{"formula": "amorphous MoO3, OH coverage 4.1 nm⁻² (native MoOx model)", "case": "reaction O-[C3H9Si]* + Ru(EtCp)2 → O-Ru(EtCp)* + [C3H9Si]EtCp (Ru(EtCp)2 = bis(ethylcyclopentadienyl)ruthenium) at a full inhibitor layer of (dimethylamino)trimethylsilane (bound by SiMe3(NMe2) + H* → SiC3H9* + C2H7N; 2.7 per nm²), less one molecule per cell,, 1.46 nm² supercell", "xc": "optB88-vdW//r2SCAN+rVV10", "remark": "not checked against measurements; a lower path may exist; a structure isn't fully relaxed; from a constrained structure, not a true saddle; its electronic state is in doubt; one patch of a glass that a learned potential made", "transition-state level, with the zero of energy at the separated reactants [eV]": 4.35, "activation energy from the adsorbed state [eV]": 5.87}
{"formula": "hydroxylated monoclinic HfO2(-111), with 2.3 terminal OH and 2.3 bridging OH per nm²", "case": "reaction Hf(NMe2)4 → Hf(NMe2)3* + NMe2* (Hf(NMe2)4 = tetrakis(dimethylamido)hafnium) at a full inhibitor layer of (dimethylamino)trimethylsilane (bound by SiMe3(NMe2) + H* → SiC3H9* + C2H7N; 3.1 per nm²), 1.31 nm² cell, gas at 10 Pa", "xc": "transition-state theory on ωB97M-V//r2SCAN+rVV10", "remark": "not checked against measurements; from a constrained structure, not a true saddle; the final products' energy is unknown; with estimated vibrations", "log10 of the net rate per site in s⁻¹ at 150 °C, ignoring competing reactions": -52.3, "log10 of the net rate per site in s⁻¹ at 250 °C, ignoring competing reactions": -44.0, "log10 of the net rate per site in s⁻¹ at 350 °C, ignoring competing reactions": -38.3}
{"formula": "pristine Mo(110)", "case": "MoCl5 adsorbed on a full inhibitor layer of phenylphosphonic acid (bound by PhPO3H2 → PC6H6O3* + ½ H2; 2.0 per nm²), 1.54 nm² supercell", "xc": "transition-state theory on rev-vdW-DF2//r2SCAN+rVV10", "remark": "not checked against measurements; each molecule is taken to wait as the bound ion; the adsorbed precursor is ionized, so this holds only at about one per cell; with estimated vibrations", "activation energy for molecular desorption from the Arrhenius equation at 400 °C [eV]": 2.16, "log10 of the molecular desorption rate constant in s⁻¹ at 250 °C": -4.0, "log10 of the molecular desorption rate constant in s⁻¹ at 400 °C": 0.7, "log10 of the molecular desorption rate constant in s⁻¹ at 550 °C": 3.6}
{"formula": "pristine Cu(111)", "case": "reaction C8H18O3P* + H2 → OctPO3H2 + H* at a full inhibitor layer of octylphosphonic acid (bound by OctPO3H2 → PC8H18O3* + ½ H2; 5.4 per nm²), 1.48 nm² supercell", "xc": "RPBE//r2SCAN+rVV10", "remark": "r2SCAN+rVV10 missed its lab check on layers' densities and losses; other bonds change too", "overall energy change of reaction from isolated reactants to isolated products [eV]": -3.48, "energy of desorption of the volatile product [eV]": -3.97}
{"formula": "amorphous SiO2 surface with an OH density of 4.1 nm⁻²", "case": "reaction O-[C10H23Si]* + HfCp(NMe2)3 → O-Hf(C5H5)(NMe2)2* + [C10H23Si]NMe2 (HfCp(NMe2)3 = (cyclopentadienyl)tris(dimethylamido)hafnium) at a full inhibitor layer of (dimethylamino)dimethyl(octyl)silane (bound by SiMe2(nOct)(NMe2) + H* → SiC10H23* + C2H7N; 2.8 per nm²), less one molecule per cell,, 1.45 nm² supercell", "xc": "HSE06-D3(BJ)//r2SCAN+rVV10", "remark": "not checked against measurements; one patch of a glass that a learned potential made; the reference layer relaxed to a lower form; the slab has a lower form", "transition-state level, with the zero of energy at the separated reactants [eV]": 2.20, "activation energy from the adsorbed state [eV]": 3.09, "ΔEr for forming the adsorbed products from the non-interacting reactants [eV]": 0.98, "overall energy change of reaction from isolated reactants to isolated products [eV]": 0.02}
{"formula": "bare TiN(100) surface", "case": "reaction [C6H5S]* + Mo(CO)6 → [C6H5S]Mo(CO)5* + CO at a full inhibitor layer of benzenethiol (bound by PhSH → C6H5S* + ½ H2; 2.8 per nm²), less one molecule per cell,, in-plane cell area 1.78 nm², pressure of the gas 10 Pa", "xc": "transition-state theory on rev-vdW-DF2//r2SCAN+rVV10", "remark": "not checked against measurements; its electronic state is in doubt; with estimated vibrations", "log10 of the net rate per site in s⁻¹ at 150 °C, ignoring competing reactions": -8.6, "log10 of the net rate per site in s⁻¹ at 250 °C, ignoring competing reactions": -7.3, "log10 of the net rate per site in s⁻¹ at 350 °C, ignoring competing reactions": -6.4}
{"formula": "amorphous Ta2O5 surface with an OH density of 4.7 nm⁻²", "case": "reaction MoCp2H2 → MoH(C5H5)2* + H* (MoCp2H2 = bis(cyclopentadienyl)dihydridomolybdenum), 1.27 nm² supercell", "xc": "r2SCAN+rVV10", "remark": "this method missed its lab check on barriers; one patch of a glass that a learned potential made; the slab has a lower form", "activation energy from the adsorbed state [eV]": 1.81, "transition-state level, with the zero of energy at the separated reactants [eV]": 0.47}
{"formula": "wurtzite-type CoO(0001) surface with a bridging OH coverage of 5.7 nm⁻² (model of the native oxide of Co)", "case": "reaction C2H5O* + H2 → EtOH + H* at a full inhibitor layer of ethanol (bound by EtOH + OH* → C2H5O* + H2O; 5.7 per nm²), 1.40 nm² supercell", "xc": "r2SCAN+rVV10", "remark": "the reference surface relaxed to a lower form", "newly formed H-Co bond length in the product [Å]": 1.59}
{"formula": "Cl-capped silicon (100)-(2×1) surface, one Cl on each atom of the dimers", "case": "MoOCl4 adsorbed, 1.18 nm² supercell", "xc": "HSE06-D3(BJ)//r2SCAN+rVV10", "remark": "not checked against measurements", "non-dissociative adsorption energy (negative if bound) [eV]": -0.56}
{"formula": "amorphous WO3 with 4.1 OH per nm² (a model of tungsten's native oxide)", "case": "reaction MoCl5 → MoCl4* + Cl* at a full inhibitor layer of 3-hexyne (bound by hexyne + H* → C6H11*; 2.7 per nm²), less one molecule per cell,, 1.46 nm² cell", "xc": "r2SCAN+rVV10", "remark": "not checked against measurements; one patch of a glass that a learned potential made", "transition-state level, with the zero of energy at the separated reactants [eV]": -0.08, "activation energy from the adsorbed state [eV]": 0.85, "inhibitor-induced shift in transition-state energy (inhibited minus uninhibited surface, each at its best site) [eV]": 0.66, "ΔEr for forming the adsorbed products from the non-interacting reactants [eV]": -1.09}
{"formula": "disordered RuO2 on Ru(0001) with an OH density of 3.8 nm⁻² (ruthenium native-oxide model)", "case": "reaction HfCl4 → HfCl3* + Cl* at a full inhibitor layer of pyridine (bound by pyridine → pyridine*; 1.9 per nm²), in-plane cell area 1.57 nm², pressure of the gas 10 Pa", "xc": "transition-state theory on optB88-vdW//r2SCAN+rVV10", "remark": "not checked against measurements; an upper limit; its electronic state is in doubt; one patch of a glass that a learned potential made; the reference layer relaxed to a lower form; with estimated vibrations", "log10 of the net rate per site in s⁻¹ at 150 °C, ignoring competing reactions": 4.2, "log10 of the net rate per site in s⁻¹ at 250 °C, ignoring competing reactions": 4.1, "log10 of the net rate per site in s⁻¹ at 350 °C, ignoring competing reactions": 4.1}
{"formula": "pristine Ru(0001)", "case": "reaction C8H20NSi* + H2O → SiMe2(nBu)(NMe2) + OH* at a full inhibitor layer of butyl(dimethylamino)dimethylsilane (bound by SiMe2(nBu)(NMe2) → SiC8H20N* + ½ H2; 1.9 per nm²), 1.57 nm² supercell", "xc": "rev-vdW-DF2//r2SCAN+rVV10", "remark": "r2SCAN+rVV10 missed its lab check on layers' densities and losses", "activation energy from the adsorbed state [eV]": 0.90, "transition-state level, with the zero of energy at the separated reactants [eV]": 0.63, "ΔEr for forming the adsorbed products from the non-interacting reactants [eV]": -0.07, "overall energy change of reaction from isolated reactants to isolated products [eV]": 0.85, "energy of desorption of the volatile product [eV]": 0.92}